a-InGaZnO4, In atom (bonded to 5 O; to 6 O without the defect; 2.53 Å from the defect) at an O vacancy (charge +2; the missing O was bonded to 2 In, 1 Ga and 1 Zn; nearest metals Zn at 2.5 Å, In at 2.5 Å, Ga at 2.7 Å, In at 2.8 Å and Zn at 3.1 Å) by LAK on r²SCAN geometries (remark: such values missed their lab check, which had only other elements; a learned potential made the glass) => quadrupole coupling C_Q of ¹¹⁵In 301 MHz